DFT results

SiO2 (amorphous) on Ga2O3(010) (β phase), O atom (bonded to 2 Ga at 1.77 to 1.79 Å with an angle of 118°; 0.8 Å into the β-Ga2O3 from the interface) in a stack / DFT-HSE06 (remark: one small model of the interface) / O IAO charge (ground state) -0.83 e
ZrO2/SiO2/Si(001), O atom (bonded to 1 Si at 1.61 Å and 2 Zr at 2.11 to 2.27 Å; 0.4 Å into the amorphous SiO2 from the SiO2/ZrO2 interface nearest the channel's lower face) in a stack / DFT-HSE06 (remark: one small model of the interface) / O IAO charge (ground state) -0.86 e
a-HfO2/a-InGaZnO4 stack, O atom (bonded to 3 Hf at 2.05 to 2.19 Å; 5.4 Å from the defect's centre; 4.1 Å into the amorphous HfO2 from the interface) at an O vacancy with added 2 F (charge 0; 0.8 Å into the amorphous HfO2 from the interface) in a stack / DFT-HSE06 (remark: one small model of the interface; includes a wider rearrangement of the stack; atoms move off their sites) / O IAO charge (ground state) -0.78 e
(001)Si/SiO2 structure (model no. 4), O atom (bonded to 2 Si at 1.57 to 1.74 Å with an angle of 154°; 3.5 Å from the defect's centre; 4.7 Å into the amorphous SiO2 from the interface) at an O dangling bond (backed by one Si) (charge -1; 3.1 Å into the amorphous SiO2 from the interface) in a stack / DFT-HSE06 (remark: one small model of the interface) / O IAO charge (ground state) -0.94 e